[SCAN0] cubic zirconium vanadate (space group Pa-3), W-on-vanadium substitution, 1 in every 8 substituted (remark: doubtful): net μ_spin per cell = 1 μB
[mTASK] zircon-type thulium vanadate(100) surface, slab thickness = 7.1 Å: maximum atom-resolved spin moment = 1.880 μB